DFT results

Sn2La5Ca (I4/mmm, #139) / PBEsol with the coupling to phonons / Sommerfeld constant γ: 34.82 mJ/(mol K²)
Be5Sc (P6/mmm, #191) / PBEsol with the coupling to phonons / Sommerfeld constant γ: 5.04 mJ/(mol K²)
Ir3LaCaLi (R3m, #160) / PBEsol with the coupling to phonons / Sommerfeld constant γ: 29.67 mJ/(mol K²)
fluorite-type copper dialuminide / PBEsol with the coupling to phonons / Sommerfeld constant γ: 2.49 mJ/(mol K²)
GaY2Li (Fm-3m, #225) / PBEsol with the coupling to phonons / Sommerfeld constant γ: 7.08 mJ/(mol K²)
WC-type ruthenium monoboride / PBEsol with the coupling to phonons / Sommerfeld constant γ: 1.46 mJ/(mol K²)
RhPb2 (Fm-3m) / PBEsol with the coupling to phonons / Sommerfeld constant γ: 5.36 mJ/(mol K²)
Ti2CP (P6_3/mmc, #194) / PBEsol with the coupling to phonons / Sommerfeld constant γ: 10.88 mJ/(mol K²)
Pd2BaP2 (P4/mmm, #123) / PBEsol with the coupling to phonons / Sommerfeld constant γ: 3.71 mJ/(mol K²)
Ti2CH (P3m1, #156) / PBEsol with the coupling to phonons / Sommerfeld constant γ: 7.75 mJ/(mol K²)
LiZn6Al (Fm-3m) / PBEsol with the coupling to phonons / Sommerfeld constant γ: 8.04 mJ/(mol K²)
Ti2MoB2 (Cmmm) / PBEsol with the coupling to phonons / Sommerfeld constant γ: 12.02 mJ/(mol K²)
ScYB4 (Pmmm, #47) / PBEsol with the coupling to phonons / Sommerfeld constant γ: 6.43 mJ/(mol K²)
LaGe5 (Immm, #71) / PBEsol with the coupling to phonons / Sommerfeld constant γ: 12.23 mJ/(mol K²)
NbAs2S2 (R3m, #160) / PBEsol with the coupling to phonons / Sommerfeld constant γ: 10.23 mJ/(mol K²)
Ti2B2N (R-3m) / PBEsol with the coupling to phonons / Sommerfeld constant γ: 7.23 mJ/(mol K²)